{"formula": "CsSc12Si2Te12", "sg": "P21/m", "xc": "r2SCAN+rVV10", "shear modulus [GPa]": 22, "Young's modulus [GPa]": 56}
{"formula": "ZnCl2", "sg": "P-3m1", "xc": "r²SCAN", "shear modulus [GPa]": 10, "Young's modulus [GPa]": 25}
{"formula": "aluminium tantalate", "sg": "C2/m", "xc": "r2SCAN+rVV10", "shear modulus [GPa]": 87, "Young's modulus [GPa]": 229}
{"formula": "Ba2LaCeTi2N6", "sg": "P21", "xc": "r²SCAN", "shear modulus [GPa]": 41, "Young's modulus [GPa]": 107}
{"formula": "Co3Ge2", "sg": "Pnma", "xc": "r²SCAN", "shear modulus [GPa]": 80, "Young's modulus [GPa]": 207}
{"formula": "Pd4SnSb3", "sg": "Imm2", "xc": "r²SCAN", "shear modulus [GPa]": 35, "Young's modulus [GPa]": 95}
{"formula": "LaCuZn", "sg": "Pnma", "xc": "r²SCAN", "shear modulus [GPa]": 15, "Young's modulus [GPa]": 43}
{"formula": "BiFeO4", "sg": "Pnc2", "xc": "r2SCAN+U", "shear modulus [GPa]": 70, "Young's modulus [GPa]": 183}
{"formula": "copper zinc silicon selenide", "sg": "P-42m", "xc": "r²SCAN", "shear modulus [GPa]": 31, "Young's modulus [GPa]": 81}
{"formula": "TlZnB5O10", "sg": "Ibam", "xc": "r²SCAN", "shear modulus [GPa]": 47, "Young's modulus [GPa]": 125}
{"formula": "LaInSe2", "sg": "R-3m", "xc": "r2SCAN+rVV10", "shear modulus [GPa]": 20, "Young's modulus [GPa]": 50}
{"formula": "LiIr4Al3", "sg": "I4/mmm", "xc": "r2SCAN+rVV10", "shear modulus [GPa]": 136, "Young's modulus [GPa]": 342}
{"formula": "tantalum carbosulfide", "sg": "P63mc", "xc": "r2SCAN+rVV10", "shear modulus [GPa]": 48, "Young's modulus [GPa]": 118}
{"formula": "mercury indium selenide", "sg": "I-42m", "xc": "r2SCAN+rVV10", "shear modulus [GPa]": 16, "Young's modulus [GPa]": 43}
{"formula": "LiMgSn2Ta3WO16", "sg": "Cmm2", "xc": "r²SCAN", "shear modulus [GPa]": 86, "Young's modulus [GPa]": 218}
{"formula": "Ni2Ge2Se3S", "sg": "Fmm2", "xc": "r²SCAN", "shear modulus [GPa]": 12, "Young's modulus [GPa]": 35}
{"formula": "DyRuSi2", "sg": "Cmcm", "xc": "r²SCAN", "shear modulus [GPa]": 75, "Young's modulus [GPa]": 189}
{"formula": "kesterite copper magnesium tin selenide", "xc": "r²SCAN", "shear modulus [GPa]": 23, "Young's modulus [GPa]": 60}
{"formula": "Pb6S5", "sg": "C2/m", "xc": "r2SCAN+rVV10", "shear modulus [GPa]": 19, "Young's modulus [GPa]": 51}
{"formula": "lanthanum heptatantalate", "sg": "P-6c2", "xc": "r²SCAN", "shear modulus [GPa]": 36, "Young's modulus [GPa]": 102}
{"formula": "Zn2AlAsSe2", "sg": "C222", "xc": "r²SCAN", "shear modulus [GPa]": 34, "Young's modulus [GPa]": 87}
{"formula": "HfZr2Al12C12", "sg": "P3m1", "xc": "r²SCAN", "shear modulus [GPa]": 119, "Young's modulus [GPa]": 292}
{"formula": "Cs2LiCuTe2", "sg": "Ibam", "xc": "r2SCAN+rVV10", "shear modulus [GPa]": 10, "Young's modulus [GPa]": 27}
{"formula": "Y2Pd5Si2", "sg": "P4/mmm", "xc": "r²SCAN", "shear modulus [GPa]": 57, "Young's modulus [GPa]": 150}